First-principles data

With r²SCAN, we obtain for an O atom (bonded to 2 In and 1 Zn; 3.79 Å from the defect) at an O vacancy holding one H (charge +1; as H on metal; the missing O was bonded to 4 In; nearest metals In at 2.1 Å, In at 2.2 Å, In at 2.8 Å, Zn at 3.2 Å and In at 3.2 Å) in a-In-Zn-O (cation ratio In:Zn = 1:1) (remark: not checked against measurements; a learned potential made the glass; includes a lasting rearrangement of the glass; without the cell's charged background, about 0.2 eV higher per unit of positive charge; with the core hole its sign may differ) an initial-state O 1s binding-energy shift (relative to its element's mean in the defect-free film) of -0.63 eV and an initial-state O 1s binding-energy shift (relative to the same atom without the defect) of -0.04 eV.
Calculations on an O atom (bonded to 3 Ga; 3.59 Å from the defect) at an O vacancy (charge 0; the missing O was bonded to 2 Ga and 1 Zn; nearest metals Ga at 1.6 Å, Ga at 1.8 Å, Zn at 2.5 Å, Ga at 3.0 Å and Ga at 3.3 Å) in a-Ga-Zn-O (cation ratio Ga:Zn = 5:1) with r²SCAN (remark: not checked against measurements; a learned potential made the glass; with the core hole its sign may differ) yield an initial-state O 1s binding-energy shift (relative to its element's mean in the defect-free film) of 0.64 eV and an initial-state O 1s binding-energy shift (relative to the same atom without the defect) of -0.05 eV.
With r²SCAN, we obtain for an O atom (bonded to 2 In and 1 Ga; 3.42 Å from the defect) at an O vacancy (charge 0; the missing O was bonded to 1 In, 2 Ga and 1 Zn; nearest metals Ga at 1.6 Å, In at 2.1 Å, Ga at 2.2 Å, Zn at 2.5 Å and Ga at 2.9 Å) in amorphous InGaZnO4 of low density (4.75 g/cm³) (remark: not checked against measurements; a learned potential made the glass; with the core hole its sign may differ) an initial-state O 1s binding-energy shift (relative to its element's mean in the defect-free film) of 0.12 eV and an initial-state O 1s binding-energy shift (relative to the same atom without the defect) of -0.04 eV.
Calculations on an O atom (bonded to 3 Ga; 3.62 Å from the defect) at interstitial H (charge +1; as a hydroxyl; nearest metals In at 2.4 Å, Ga at 2.5 Å, Ga at 2.6 Å, Ga at 2.8 Å and Ga at 3.0 Å) in amorphous In-Ga-Zn-O (In:Ga:Zn = 1:4:1) with r²SCAN (remark: not checked against measurements; a learned potential made the glass; without the cell's charged background, about 0.2 eV higher per unit of positive charge; with the core hole its sign may differ) yield an initial-state O 1s binding-energy shift (relative to its element's mean in the defect-free film) of 0.25 eV and an initial-state O 1s binding-energy shift (relative to the same atom without the defect) of 0.09 eV.
With r²SCAN, we obtain for an O atom (bonded to 2 In and 1 Ga; 2.56 Å from the defect) at an O vacancy (charge 0; the missing O was bonded to 1 In and 3 Ga; nearest metals In at 1.5 Å, Ga at 1.6 Å, Ga at 2.7 Å, Ga at 2.7 Å and Ga at 3.1 Å) in a-In-Ga-O (cation ratio In:Ga = 1:1) (remark: not checked against measurements; a learned potential made the glass; includes a lasting rearrangement of the glass; with the core hole its sign may differ) an initial-state O 1s binding-energy shift (relative to its element's mean in the defect-free film) of -0.15 eV and an initial-state O 1s binding-energy shift (relative to the same atom without the defect) of 0.04 eV.
With r²SCAN, we obtain for an O atom (bonded to 1 In and 2 Ga; 2.55 Å from the defect) at interstitial H (charge -1; as H on metal; nearest metals Ga at 1.7 Å, In at 2.3 Å, Ga at 2.5 Å, In at 2.8 Å and In at 3.1 Å) in a-In-Ga-O (cation ratio In:Ga = 1:5) (remark: not checked against measurements; a learned potential made the glass; usually not the lowest form at this charge; without the cell's charged background, about 0.2 eV higher per unit of positive charge; with the core hole its sign may differ) an initial-state O 1s binding-energy shift (relative to its element's mean in the defect-free film) of -0.29 eV and an initial-state O 1s binding-energy shift (relative to the same atom without the defect) of -0.25 eV.
Calculations on an O atom (bonded to 2 Ga and 1 Zn; 3.96 Å from the defect) at an O vacancy (charge +2; the missing O was bonded to 4 In; nearest metals In at 2.1 Å, In at 2.2 Å, In at 2.6 Å, In at 2.9 Å and In at 3.5 Å) in amorphous In-Ga-Zn oxide (In:Ga:Zn = 2:1:1) with r²SCAN (remark: not checked against measurements; a learned potential made the glass; without the cell's charged background, about 0.2 eV higher per unit of positive charge; with the core hole its sign may differ) yield an initial-state O 1s binding-energy shift (relative to its element's mean in the defect-free film) of -0.49 eV and an initial-state O 1s binding-energy shift (relative to the same atom without the defect) of 0.13 eV.
Calculations on an O atom (bonded to 2 Ga and 1 Zn; 3.59 Å from the defect) at interstitial H (charge +1; as a hydroxyl; nearest metals Ga at 2.4 Å, In at 2.6 Å, Zn at 2.6 Å, Ga at 2.8 Å and In at 3.1 Å) in amorphous In-Ga-Zn oxide (In:Ga:Zn = 3:2:1) with r²SCAN (remark: not checked against measurements; a learned potential made the glass; without the cell's charged background, about 0.2 eV higher per unit of positive charge; with the core hole its sign may differ) yield an initial-state O 1s binding-energy shift (relative to its element's mean in the defect-free film) of -0.24 eV and an initial-state O 1s binding-energy shift (relative to the same atom without the defect) of 0.14 eV.
With r²SCAN, we obtain for an O atom (bonded to 4 Zn; 3.42 Å from the defect) at an O vacancy holding two H (charge +2; as one H on metal and a hydroxyl; the missing O was bonded to 1 In and 3 Zn; nearest metals Zn at 1.9 Å, Zn at 2.2 Å, In at 2.3 Å, Zn at 2.8 Å and Zn at 3.1 Å) in a-In-Zn-O (cation ratio In:Zn = 1:5) (remark: not checked against measurements; a learned potential made the glass; without the cell's charged background, about 0.2 eV higher per unit of positive charge; with the core hole its sign may differ) an initial-state O 1s binding-energy shift (relative to its element's mean in the defect-free film) of -0.16 eV and an initial-state O 1s binding-energy shift (relative to the same atom without the defect) of 0.02 eV.
Calculations on an O atom (bonded to 1 Ga and 3 Zn; 2.93 Å from the defect) at an O vacancy holding one H (charge +1; as H on metal; the missing O was bonded to 2 Ga and 1 Zn; nearest metals Zn at 1.9 Å, Ga at 1.9 Å, Ga at 1.9 Å, Ga at 3.2 Å and Ga at 3.4 Å) in amorphous In-Ga-Zn-O (In:Ga:Zn = 1:1:4) with r²SCAN (remark: not checked against measurements; a learned potential made the glass; without the cell's charged background, about 0.2 eV higher per unit of positive charge; with the core hole its sign may differ) yield an initial-state O 1s binding-energy shift (relative to its element's mean in the defect-free film) of 0.56 eV and an initial-state O 1s binding-energy shift (relative to the same atom without the defect) of 0.27 eV.
Calculations on an O atom (bonded to 3 Ga; to 3 Ga and 1 Zn without the defect; 3.35 Å from the defect) at an O vacancy (charge +2; the missing O was bonded to 2 Ga and 1 Zn; nearest metals Zn at 2.6 Å, Ga at 2.9 Å, Ga at 3.0 Å, Ga at 3.1 Å and Ga at 3.2 Å) in amorphous Ga-Zn oxide (Ga:Zn = 2:1) with r²SCAN (remark: not checked against measurements; a learned potential made the glass; without the cell's charged background, about 0.2 eV higher per unit of positive charge; with the core hole its sign may differ) yield an initial-state O 1s binding-energy shift (relative to its element's mean in the defect-free film) of -0.10 eV and an initial-state O 1s binding-energy shift (relative to the same atom without the defect) of -0.10 eV.
Calculations on an O atom (neighbours Zn at 1.92 Å (which has 4 O), In at 2.12 Å (6 O), In at 2.17 Å (6 O); 2.61 Å from the defect) at interstitial H (charge -1; as H on metal; nearest metals Zn at 1.7 Å, In at 1.7 Å, Zn at 2.5 Å, In at 3.1 Å and In at 3.3 Å) in amorphous In-Ga-Zn-O (In:Ga:Zn = 5:1:3) with r²SCAN (remark: not checked against measurements; a learned potential made the glass; usually not the lowest form at this charge; without the cell's charged background, about 0.2 eV higher per unit of positive charge; with the core hole its sign may differ) yield an initial-state O 1s binding-energy shift (relative to its element's mean in the defect-free film) of -0.79 eV and an initial-state O 1s binding-energy shift (relative to the same atom without the defect) of -1.06 eV.
Calculations on the model's only O atom bonded to two Hf in the amorphous HfO2 in a stack of HfO$_{2}$ on InGaZnO$_{4}$ (both amorphous) with PBEsol on HSE06 geometries (remark: atoms' shifts narrowly missed their lab check; one small model of the interface; the band offset between the layers probably has the wrong sign) yield an initial-state O 1s binding-energy shift (relative to the mean line inside the amorphous InGaZnO4) of -0.94 eV.
Calculations on an O atom (of a hydroxyl; neighbours In at 2.17 Å (which has 5 O), Zn at 2.26 Å (6 O), In at 2.27 Å (5 O); H at 0.971 Å; 0.97 Å from the defect) at interstitial H (charge +1; as a hydroxyl; nearest metals In at 2.5 Å, In at 2.6 Å, Zn at 2.7 Å, In at 2.8 Å and Zn at 2.8 Å) in amorphous In-Ga-Zn-O (In:Ga:Zn = 1:1:2) with r²SCAN (remark: not checked against measurements; a learned potential made the glass; without the cell's charged background, about 0.2 eV higher per unit of positive charge; with the core hole its sign may differ) yield an initial-state O 1s binding-energy shift (relative to its element's mean in the defect-free film) of 0.76 eV and an initial-state O 1s binding-energy shift (relative to the same atom without the defect) of 1.41 eV.
Calculations on an O atom (neighbours In at 2.07 Å (which has 5 O), In at 2.18 Å (6 O), In at 2.25 Å (6 O)) in amorphous In-Ga-Zn-O (In:Ga:Zn = 3:1:1) (quenched sample no. 4, free of defects) with r²SCAN (remark: not checked against measurements; a learned potential made the glass) yield an initial-state O 1s binding-energy shift (relative to its element's mean in the defect-free film) of -0.47 eV.
With r²SCAN, we obtain for an O atom (bonded to 1 In, 1 Ga and 1 Zn; 3.29 Å from the defect) at an O vacancy holding one H (charge +1; as H on metal; the missing O was bonded to 1 In and 2 Ga; nearest metals Ga at 1.9 Å, Ga at 1.9 Å, In at 2.7 Å, Zn at 3.4 Å and In at 3.5 Å) in amorphous In-Ga-Zn-O (In:Ga:Zn = 1:3:2) (remark: not checked against measurements; a learned potential made the glass; without the cell's charged background, about 0.2 eV higher per unit of positive charge; with the core hole its sign may differ) an initial-state O 1s binding-energy shift (relative to its element's mean in the defect-free film) of 0.07 eV and an initial-state O 1s binding-energy shift (relative to the same atom without the defect) of 0.20 eV.
Calculations on an O atom (bonded to 2 Ga and 1 Zn; 3.58 Å from the defect) at an O vacancy (charge 0; the missing O was bonded to 2 Ga and 1 Zn; nearest metals Ga at 1.4 Å, Zn at 1.8 Å, Ga at 2.1 Å, Ga at 3.3 Å and Zn at 3.3 Å) in a-Ga-Zn-O (cation ratio Ga:Zn = 1:1) with r²SCAN (remark: not checked against measurements; a learned potential made the glass; with the core hole its sign may differ) yield an initial-state O 1s binding-energy shift (relative to its element's mean in the defect-free film) of 0.02 eV and an initial-state O 1s binding-energy shift (relative to the same atom without the defect) of -0.04 eV.
With r²SCAN, we obtain for an O atom (bonded to 2 In and 1 Zn; 3.32 Å from the defect) at interstitial H (charge -1; as H on metal; nearest metals Zn at 1.7 Å, Zn at 1.7 Å, Ga at 2.8 Å, Zn at 3.0 Å and In at 3.1 Å) in amorphous In-Ga-Zn oxide (In:Ga:Zn = 5:1:6) (remark: not checked against measurements; a learned potential made the glass; usually not the lowest form at this charge; without the cell's charged background, about 0.2 eV higher per unit of positive charge; with the core hole its sign may differ) an initial-state O 1s binding-energy shift (relative to its element's mean in the defect-free film) of -0.49 eV and an initial-state O 1s binding-energy shift (relative to the same atom without the defect) of 0.07 eV.
With r²SCAN, we obtain for an O atom (bonded to 1 In and 3 Zn; 2.82 Å from the defect) at an O vacancy holding one H (charge -1; as H on metal; the missing O was bonded to 2 Ga and 1 Zn; nearest metals Ga at 1.8 Å, Zn at 2.0 Å, Ga at 2.4 Å, Zn at 2.5 Å and Zn at 3.1 Å) in amorphous In-Ga-Zn oxide (In:Ga:Zn = 1:3:6) (remark: not checked against measurements; a learned potential made the glass; it may ionize in a larger cell; metals trap two of the electrons, and in HSE06 such forms are almost never as stable as charge +1; without the cell's charged background, about 0.2 eV higher per unit of positive charge; with the core hole its sign may differ) an initial-state O 1s binding-energy shift (relative to its element's mean in the defect-free film) of -0.02 eV and an initial-state O 1s binding-energy shift (relative to the same atom without the defect) of -0.16 eV.
With r²SCAN, we obtain for an O atom (bonded to 3 In and 1 Zn; 3.57 Å from the defect) at an O vacancy (charge 0; the missing O was bonded to 3 In; nearest metals In at 1.7 Å, In at 1.8 Å, In at 2.8 Å, In at 3.3 Å and In at 3.7 Å) in a-In-Zn-O (cation ratio In:Zn = 2:1) (remark: not checked against measurements; a learned potential made the glass; with the core hole its sign may differ) an initial-state O 1s binding-energy shift (relative to its element's mean in the defect-free film) of 0.26 eV and an initial-state O 1s binding-energy shift (relative to the same atom without the defect) of 0.01 eV.
With r²SCAN, we obtain for an O atom (neighbours Zn at 1.91 Å (which has 4 O), In at 2.04 Å (5 O), In at 2.10 Å (5 O); 3.45 Å from the defect) at an O vacancy holding one H (charge -1; as H on metal; the missing O was bonded to 2 In and 1 Ga; nearest metals Ga at 2.0 Å, In at 2.7 Å, In at 3.0 Å, In at 3.1 Å and In at 3.4 Å) in amorphous In-Ga-Zn-O (In:Ga:Zn = 10:1:1) (remark: not checked against measurements; a learned potential made the glass; it may ionize in a larger cell; metals trap two of the electrons, and in HSE06 such forms are almost never as stable as charge +1; includes a lasting rearrangement of the glass; without the cell's charged background, about 0.2 eV higher per unit of positive charge; with the core hole its sign may differ) an initial-state O 1s binding-energy shift (relative to its element's mean in the defect-free film) of -0.48 eV and an initial-state O 1s binding-energy shift (relative to the same atom without the defect) of -0.84 eV.
With r²SCAN, we obtain for an O atom (bonded to 4 In; 3.65 Å from the defect) at an O vacancy (charge +2; the missing O was bonded to 1 In, 2 Ga and 1 Zn; nearest metals Zn at 2.0 Å, In at 2.1 Å, Ga at 2.2 Å, Ga at 2.3 Å and In at 3.7 Å) in amorphous In-Ga-Zn-O (In:Ga:Zn = 3:1:2) (remark: not checked against measurements; a learned potential made the glass; includes a lasting rearrangement of the glass; without the cell's charged background, about 0.2 eV higher per unit of positive charge; with the core hole its sign may differ) an initial-state O 1s binding-energy shift (relative to its element's mean in the defect-free film) of -0.32 eV and an initial-state O 1s binding-energy shift (relative to the same atom without the defect) of -0.11 eV.
Calculations on an O atom (bonded to 2 In and 2 Zn; 3.33 Å from the defect) at an O vacancy (charge 0; the missing O was bonded to 2 In and 2 Zn; nearest metals In at 1.7 Å, In at 2.2 Å, Zn at 2.2 Å, Zn at 2.6 Å and In at 3.4 Å) in amorphous In-Ga-Zn oxide (In:Ga:Zn = 4:2:3) with r²SCAN (remark: not checked against measurements; a learned potential made the glass; with the core hole its sign may differ) yield an initial-state O 1s binding-energy shift (relative to its element's mean in the defect-free film) of -0.09 eV and an initial-state O 1s binding-energy shift (relative to the same atom without the defect) of -0.03 eV.